ZnHgSeTe (Pmm2) / PBEsol / formation enthalpy -0.3 eV atom⁻¹